Relaxed structures from a DFT study of a Ge vacancy near the interface of GeO2 on Ge(001)

They can include metastable forms and reference structures, such as a clean host or a free molecule. Learned potentials proposed many of the starting structures, and made any amorphous part.

A periodic cell (Ge123H6O63, charge -2), relaxed in HSE06:
192
Lattice="11.3532 0 0 0 11.3532 0 0.4811 -0.3806 28.5721" pbc="T T T"
O 8.12 2.049 0.055
H 4.106 9.377 0.067
O 8.575 8.514 0.224
O 5.328 4.89 0.506
Ge 6.898 5.722 0.466
O 5.655 0.79 0.621
O 3.158 2.962 0.888
Ge 9.668 9.588 1.03
H 11.145 5.422 1.166
Ge 7.131 1.418 1.394
Ge 2.039 1.677 1.402
Ge 1.958 7.464 1.36
Ge 3.887 9.092 1.546
Ge 10.202 4.301 1.605
Ge 4.297 4.081 1.687
Ge 11.338 8.432 2.525
Ge 8.346 5.541 2.606
Ge 5.87 8.045 2.621
Ge 8.492 11.138 2.602
Ge 3 11.136 2.68
Ge 0.181 2.67 2.765
Ge 2.87 5.676 2.817
Ge 5.805 2.731 2.977
Ge 9.953 1.244 4.038
Ge 9.868 7.033 3.976
Ge 6.986 9.777 4.05
Ge 1.348 9.889 4.067
Ge 4.334 1.209 4.212
Ge 1.457 4.196 4.186
Ge 4.321 7.05 4.246
Ge 7.14 4.231 4.293
Ge 8.606 2.724 5.539
Ge 11.297 5.609 5.493
Ge 2.793 8.453 5.53
Ge 8.514 8.465 5.466
Ge 2.905 2.737 5.552
Ge 5.754 11.209 5.621
Ge 11.331 11.256 5.556
Ge 5.665 5.6 5.675
Ge 1.448 1.323 6.945
Ge 7.166 1.318 6.989
Ge 4.298 4.119 7.044
Ge 9.992 4.153 6.98
Ge 1.397 7.005 6.952
Ge 7.162 7.037 6.969
Ge 4.27 9.816 6.984
Ge 9.934 9.816 6.976
Ge 2.874 -0.086 8.374
Ge 8.561 -0.1 8.425
Ge 5.749 2.719 8.43
Ge 11.427 2.746 8.398
Ge 2.846 5.58 8.392
Ge 8.56 5.592 8.373
Ge 5.724 8.417 8.401
Ge 11.366 8.408 8.403
Ge 4.292 1.31 9.821
Ge 10.014 1.321 9.825
Ge 7.163 4.182 9.809
Ge 4.314 6.987 9.814
Ge 9.962 6.986 9.837
Ge 1.479 9.827 9.791
Ge 1.473 4.15 9.854
Ge 7.128 9.838 9.851
Ge 11.449 -0.115 11.228
Ge 8.611 2.791 11.211
Ge 5.73 5.561 11.244
Ge 2.921 8.44 11.224
Ge 5.68 -0.106 11.253
Ge 2.92 2.736 11.276
Ge 11.396 5.576 11.251
Ge 8.558 8.411 11.272
Ge 7.12 1.393 12.546
Ge 1.504 7.007 12.611
Ge 1.529 1.26 12.684
Ge 4.333 4.165 12.714
Ge 10.018 4.16 12.712
Ge 7.127 6.977 12.687
Ge 4.294 9.837 12.737
Ge 10.044 9.828 12.655
Ge 8.55 -0.02 13.879
Ge 5.779 2.731 14.106
Ge 11.489 2.692 14.067
Ge 2.882 5.611 14.079
Ge 8.587 5.606 14.114
Ge 5.701 8.382 14.127
Ge 11.518 8.407 14.091
Ge 2.906 -0.113 14.24
Ge 7.249 9.864 15.305
Ge 9.99 1.262 15.375
Ge 1.559 4.108 15.494
Ge 7.195 4.159 15.539
Ge 10.103 6.978 15.496
Ge 4.446 1.274 15.604
Ge 4.2 7.036 15.607
Ge 1.502 9.773 15.719
Ge 9.123 8.951 16.55
Ge 10.838 10.774 16.714
Ge 8.888 2.906 16.803
Ge 11.28 5.3 16.841
Ge 5.585 5.465 16.838
Ge 5.964 -0.192 16.87
Ge 3.291 3.024 16.916
O 10.01 4.161 17.294
Ge 2.927 8.424 17.304
O 4.451 4.252 17.479
H 6.862 0.684 17.748
O 6.372 6.444 18.101
H 0.521 5.734 18.162
O 8.448 8.793 18.187
O 10.784 0.131 18.352
O 8.467 2.214 18.382
O 2.59 2.38 18.407
Ge 4.713 9.737 18.406
O 2.103 7.462 18.616
O 10.725 7.498 19.42
O 4.034 11.041 19.37
O 6.887 4.044 19.638
O 5.598 8.75 19.586
Ge 6.386 7.199 19.68
Ge 9.226 8.378 19.688
O 1.106 9.756 19.709
Ge 8.347 3.094 19.88
Ge 0.999 8.022 19.87
Ge 11.074 10.8 19.922
Ge 2.707 2.853 20.084
O 9.778 4.017 20.215
O 3.983 4.013 20.255
O 7.981 7.404 20.402
O 1.238 3.687 20.461
O 9.713 9.848 20.511
Ge 5.577 4.451 20.744
O 5.545 6.186 20.831
Ge 4.109 0.177 21.03
O 11.522 0.743 20.958
O 2.936 1.465 21.111
O 8.116 2.005 21.22
Ge 11.109 3.918 21.339
O 5.695 0.8 21.383
O 1.344 7.663 21.533
O 3.789 10.14 22.019
O 11.151 5.46 22.084
Ge 6.657 2.007 22.185
O 5.976 3.62 22.222
O 10.835 2.776 22.616
Ge 11.37 1.121 22.66
Ge 0.652 6.738 22.873
O 6.011 8.502 23.151
O 10.216 0.01 23.27
Ge 4.622 9.521 23.428
O 3.476 2.971 23.546
O 1.444 1.04 23.655
O 7.032 1.656 23.824
O 2.039 6.261 23.827
O 10.721 7.519 23.78
H 4.07 3.59 23.98
O 7.952 6.528 23.957
O 4.978 6.266 24.347
O 3.422 8.656 24.348
O 5.131 10.952 24.282
Ge 6.441 7.311 24.412
Ge 2.267 2.275 24.586
O 8.026 10.494 24.606
Ge 3.396 6.946 24.73
Ge 6.675 0.226 24.758
Ge 9.495 6.731 24.817
Ge 9.636 -0.212 24.913
O 1.163 3.53 25.033
O 10.234 5.162 25.08
O 10.529 9.837 25.612
H 9.652 1.07 25.718
O 3.095 1.547 25.928
O 6.553 8.093 25.937
Ge 11.338 4.261 26.072
O 9.165 7.524 26.313
O 1.784 10.389 26.305
O 6.573 0.757 26.401
O 3.143 6.598 26.414
O 10.452 2.944 26.82
O 0.691 7.872 26.879
Ge 11.7 9.571 26.856
Ge 2.857 0.201 27.003
O 0.822 5.169 27.308
Ge 7.79 8.052 27.347
O 4.353 10.725 27.34
Ge 1.773 6.649 27.528
Ge 6.067 10.98 27.64
O 7.229 9.704 27.808
O 8.316 4.411 27.852
O 6.897 6.781 28.194
Ge 9.476 3.16 28.276
O 1.973 0.753 28.397
O 11.126 10.12 28.411

A periodic cell (Ge247H12O126, charge +2), relaxed in HSE06:
385
Lattice="11.3532 11.3532 0 -11.3532 11.3532 0 0.4811 -0.3806 28.5721" pbc="T T T"
H 4.33 9.282 0.022
H -6.985 9.422 0.097
O 5.027 16.216 0.094
Ge -7.085 14.948 0.326
O -5.617 12.26 0.427
O -3.355 14.14 0.545
O 5.778 12.007 0.615
O -8.518 14.064 0.708
O -2.794 8.268 0.802
O 3.2 14.178 0.806
O -2.608 19.586 0.848
H -0.157 5.43 1.069
Ge 7.21 7.417 1.071
H 0.209 16.855 1.114
O -3.635 17.034 1.242
Ge 2.094 7.296 1.287
Ge -1.607 9.509 1.281
Ge 7.207 12.787 1.336
Ge -0.803 15.709 1.274
Ge 2.09 18.849 1.298
Ge -1.522 20.942 1.252
Ge -9.583 12.83 1.448
Ge 2.079 12.936 1.408
Ge -4.33 12.968 1.446
Ge -1.183 4.384 1.512
Ge 3.861 9.116 1.452
Ge -7.45 9.219 1.52
Ge 4.294 15.404 1.481
Ge -3.9 7.129 1.66
O -6.848 15.59 2.149
Ge 0.215 8.358 2.644
Ge 8.609 11.232 2.622
Ge -2.822 11.278 2.61
Ge 0.262 13.997 2.643
Ge 0.213 19.802 2.6
Ge 0.091 2.717 2.74
Ge 3.11 11.126 2.689
Ge -2.544 16.654 2.703
Ge 2.957 17.011 2.72
Ge 3.125 5.464 2.834
Ge 5.753 8.357 2.798
Ge -8.344 11.164 2.755
Ge 5.904 14.181 2.845
Ge -5.605 8.37 2.876
Ge -2.618 5.603 3.022
Ge -5.71 14.277 3.042
Ge -1.286 12.627 4.025
Ge -1.265 18.372 4.01
Ge 1.534 9.868 4.111
Ge 7.201 9.867 4.111
Ge 4.496 12.609 4.137
Ge 10.032 12.613 4.118
Ge 1.523 15.554 4.104
Ge 1.545 4.097 4.169
Ge -4.173 9.898 4.155
Ge 1.493 21.214 4.177
Ge -4.099 4.19 4.327
Ge 4.484 6.903 4.276
Ge -1.144 7.051 4.256
Ge -7.021 12.608 4.258
Ge -4.055 15.53 4.291
Ge 4.395 18.27 4.271
Ge 2.976 8.414 5.545
Ge 0.11 11.254 5.543
Ge 2.994 14.083 5.484
Ge 0.1 16.945 5.532
Ge -2.695 19.776 5.485
Ge -2.662 2.699 5.614
Ge 0.223 5.579 5.637
Ge -2.682 8.479 5.554
Ge 5.858 11.245 5.626
Ge -2.638 14.016 5.582
Ge -8.415 14.063 5.642
Ge 2.944 19.764 5.579
Ge 0.089 22.606 5.603
Ge -5.519 11.265 5.655
Ge -5.469 16.914 5.728
Ge 5.805 16.916 5.713
Ge 1.559 12.69 6.927
Ge 1.508 1.307 7.037
Ge -1.237 4.141 7.013
Ge -4.089 7.042 6.999
Ge 1.626 6.99 7.042
Ge -6.974 9.819 7.013
Ge 4.41 9.817 6.99
Ge -1.284 9.857 7.017
Ge -4.076 12.658 7.049
Ge 7.274 12.652 7.045
Ge -1.26 15.504 6.984
Ge 4.371 15.454 7.028
Ge 1.532 18.334 6.994
Ge -4.055 18.403 7.023
Ge -1.312 21.163 7
Ge -6.939 15.462 7.053
Ge -2.679 5.592 8.389
Ge -5.521 8.424 8.436
Ge 0.149 8.41 8.413
Ge 5.842 8.426 8.441
Ge -8.389 11.247 8.417
Ge 2.971 11.263 8.362
Ge 0.171 14.089 8.406
Ge 5.823 14.062 8.436
Ge -2.673 16.934 8.408
Ge 2.957 16.908 8.428
Ge 0.12 19.747 8.421
Ge 0.146 2.736 8.475
Ge 3.021 5.565 8.476
Ge -2.677 11.248 8.484
Ge 8.664 11.23 8.472
Ge -5.506 14.065 8.463
Ge -4.104 4.176 9.804
Ge -6.942 6.981 9.835
Ge -1.277 6.987 9.84
Ge 1.585 9.838 9.8
Ge -6.966 12.651 9.844
Ge 4.379 12.652 9.827
Ge -4.093 15.536 9.832
Ge 1.565 21.164 9.822
Ge -1.258 1.304 9.883
Ge 1.581 4.142 9.89
Ge 4.449 6.993 9.873
Ge -4.121 9.832 9.889
Ge 7.231 9.834 9.897
Ge -1.235 12.683 9.861
Ge 1.563 15.49 9.874
Ge -1.281 18.33 9.863
Ge -2.681 2.785 11.235
Ge 3.011 8.447 11.244
Ge -2.656 14.143 11.242
Ge 0.181 -0.137 11.27
Ge 3.013 2.716 11.308
Ge 0.139 5.577 11.271
Ge 5.844 5.554 11.292
Ge -8.351 8.423 11.252
Ge -2.691 8.396 11.289
Ge 8.657 8.394 11.299
Ge -5.58 11.242 11.284
Ge 0.192 11.23 11.253
Ge 5.764 11.248 11.277
Ge 3.004 14.068 11.291
Ge 0.139 16.916 11.281
Ge 5.824 16.903 11.26
Ge 1.587 7.016 12.623
Ge -4.152 12.749 12.572
Ge 7.188 12.747 12.576
Ge 1.59 18.345 12.641
Ge 1.618 1.244 12.709
Ge -1.263 4.16 12.719
Ge 4.423 4.153 12.732
Ge -4.138 6.97 12.695
Ge 7.227 6.977 12.72
Ge -1.219 9.812 12.669
Ge 10.125 9.803 12.688
Ge 1.618 12.606 12.707
Ge -1.254 15.512 12.74
Ge 4.417 15.502 12.721
Ge -6.984 9.831 12.755
Ge 4.37 9.842 12.757
Ge -2.723 11.32 13.883
Ge 8.615 11.318 13.891
Ge 0.207 2.685 14.066
Ge -2.697 5.603 14.134
Ge 2.961 5.613 14.076
Ge -5.584 8.363 14.139
Ge 0.235 8.392 14.116
Ge 5.77 8.376 14.141
Ge 0.218 14.037 14.085
Ge -5.504 14.072 14.142
Ge 5.842 14.074 14.142
Ge 2.965 16.944 14.1
Ge -2.688 16.956 14.147
Ge 0.234 19.732 14.12
Ge -8.369 11.231 14.275
Ge 2.981 11.239 14.273
Ge -4.047 9.862 15.296
Ge 7.292 9.868 15.319
Ge -1.295 12.612 15.374
Ge 10.054 12.613 15.368
Ge 1.611 4.128 15.468
Ge -1.193 6.976 15.525
Ge 1.62 15.462 15.511
Ge -1.188 18.325 15.536
Ge -4.108 4.174 15.553
Ge 4.262 7.036 15.61
Ge -6.842 12.619 15.645
Ge 4.509 12.62 15.644
Ge -4.103 15.528 15.554
Ge 4.261 18.379 15.628
Ge 1.546 9.782 15.726
Ge 1.545 21.122 15.726
Ge 9.157 8.948 16.56
Ge -2.191 8.954 16.561
Ge -0.468 10.786 16.738
Ge 10.881 10.776 16.72
Ge -2.415 2.9 16.777
Ge -2.409 14.259 16.776
Ge 3.322 3.051 16.9
Ge -0.018 5.28 16.858
Ge 5.631 5.468 16.87
Ge -5.325 11.132 16.887
Ge 6.012 11.14 16.911
Ge 3.335 14.373 16.945
Ge -0.014 16.638 16.876
Ge 5.629 16.81 16.891
O -1.263 4.112 17.298
Ge 2.951 8.405 17.287
O -1.262 15.471 17.31
Ge 2.937 19.75 17.306
O 4.488 4.256 17.493
O 4.49 15.598 17.521
H -4.428 11.982 17.789
H 6.913 12 17.799
H 0.587 5.67 18.187
O -4.967 6.397 18.194
O 6.374 6.44 18.159
O -2.926 8.783 18.171
O 8.438 8.779 18.177
H 0.588 17.036 18.204
O 8.449 13.543 18.327
O -2.893 13.55 18.326
O 2.518 2.493 18.373
Ge -6.641 9.721 18.384
Ge 4.705 9.725 18.418
O -0.507 11.509 18.374
O 10.833 11.487 18.355
O 2.625 13.733 18.436
O 2.098 7.427 18.571
O 2.107 18.794 18.626
O -7.36 11.1 19.23
O 3.958 11.042 19.336
O -0.662 7.477 19.364
O -0.652 18.831 19.39
O -5.838 8.718 19.613
O 5.545 8.742 19.637
O -4.585 15.308 19.575
O 6.737 15.253 19.608
Ge -4.989 7.201 19.747
Ge 6.376 7.212 19.727
Ge -2.145 8.378 19.669
O 1.117 9.709 19.687
Ge -2.139 19.728 19.677
O 1.11 21.076 19.732
Ge 0.973 7.978 19.802
Ge -3.086 14.419 19.814
Ge 8.257 14.396 19.824
Ge -0.252 10.768 19.922
Ge 11.082 10.777 19.917
Ge 0.972 19.345 19.852
Ge 2.613 2.982 20.039
Ge 2.657 14.258 20.095
O -1.708 4.019 20.183
O -1.692 15.384 20.199
O 3.862 4.167 20.278
O 3.832 15.524 20.316
O 7.971 7.44 20.441
O -3.39 7.456 20.444
O 1.121 14.99 20.428
O 1.133 3.778 20.466
O -1.626 9.835 20.495
O 9.716 9.837 20.502
Ge -5.841 15.789 20.711
Ge 5.493 15.756 20.744
O -5.705 6.126 20.945
O 5.619 6.16 20.91
Ge -7.356 11.617 20.879
O 0.152 0.704 20.983
Ge 4.044 11.532 20.988
O 0.223 11.995 21.037
O -8.464 12.941 21.044
O -3.297 13.306 21.135
O 3.012 12.929 21.181
O 8.066 13.293 21.16
Ge -0.381 3.907 21.305
O -5.737 12.092 21.319
Ge -0.357 15.215 21.302
O 5.678 11.966 21.415
O 1.262 7.568 21.474
O 1.219 18.942 21.538
O -7.805 10.259 21.858
O 3.626 10.176 21.996
O -0.443 5.42 22.123
Ge -4.759 13.302 22.084
Ge 6.612 13.253 22.113
O 5.796 14.802 22.183
O -5.47 14.898 22.17
O -0.338 16.696 22.171
O -0.637 2.751 22.575
O -5.602 8.463 22.588
O -0.653 14.081 22.585
Ge -0.136 1.091 22.653
Ge -0.174 12.418 22.675
Ge 0.44 6.738 22.782
Ge 0.473 18.046 22.847
O 5.836 8.382 22.9
Ge -6.889 9.538 23.138
O -1.396 11.342 23.236
O 10.003 11.377 23.246
Ge 4.509 9.47 23.314
O -0.872 7.573 23.63
O 1.229 0.964 23.74
O -3.616 6.476 23.735
O -4.31 12.896 23.703
Ge -5.195 7.239 23.792
O 7.016 12.899 23.755
O -7.886 14.049 23.791
O -0.89 18.732 23.756
O 1.721 6.27 23.882
O 1.107 12.35 23.861
H 3.795 3.579 23.985
O 4.668 6.077 24.035
Ge 6.143 7.071 24.035
O -8.085 8.667 24.045
H 3.442 14.741 24.037
O 4.726 17.562 23.975
O -3.628 17.657 23.956
O 1.742 17.675 23.981
O -6.292 10.86 24.114
O 2.498 14.896 24.134
O 3.302 8.595 24.216
O 5.092 10.785 24.302
Ge -2.092 6.773 24.627
Ge 3.19 6.9 24.592
Ge -4.772 11.498 24.613
Ge 3.251 18.356 24.557
Ge 2.048 2.199 24.657
O -3.43 10.383 24.712
O 7.934 10.373 24.708
Ge 6.612 11.511 24.705
Ge -2.09 18.012 24.801
O 1.009 3.576 24.889
Ge 9.569 11.028 24.903
Ge -1.812 11.061 24.908
Ge 1.67 13.602 24.938
O -1.305 5.297 25.141
O -5.29 8.294 25.198
O -0.779 21.065 25.432
O -0.792 9.805 25.533
O 5.978 7.854 25.601
O -1.4 16.556 25.56
H 9.62 12.235 25.818
H -1.795 12.307 25.776
O 0.257 14.249 25.785
Ge -0.128 4.314 25.968
O -2.601 7.7 26.041
O 2.817 12.787 25.969
O -2.558 19.058 26.13
O -4.955 12.114 26.243
O -8.775 12.857 26.174
O 3.064 6.617 26.315
O 6.444 12.155 26.321
O 3.21 18.29 26.305
O -9.608 10.031 26.447
O 1.767 10.1 26.535
Ge -0.181 15.764 26.524
Ge -4.235 8.101 26.552
O -0.998 3.015 26.764
Ge 7.214 8.075 26.781
Ge 0.173 20.72 26.824
Ge 0.2 9.431 26.89
O 0.456 7.716 26.987
O 0.462 19.009 27.01
Ge -8.769 11.393 27.098
Ge 2.705 11.452 27.07
O 1.277 16.452 27.132
O 0.826 5.078 27.231
O -4.931 6.715 27.339
O -7.154 10.822 27.437
Ge 1.904 18.083 27.448
Ge 1.717 6.582 27.45
O -4.443 9.561 27.522
O 7.027 9.644 27.507
O 4.261 10.782 27.464
Ge -5.427 11.022 27.505
O -3.226 4.411 27.639
Ge 5.979 11.057 27.576
O 6.914 6.926 28.073
Ge -3.072 15.244 28.103
O -1.069 15.348 28.093
Ge -2.008 3.266 28.181
O 10.725 9.937 28.271
Ge -4.396 5.456 28.428
O -0.565 9.938 28.381
O 1.837 11.984 28.487
O 8.594 13.068 28.543
O -9.68 11.658 28.568
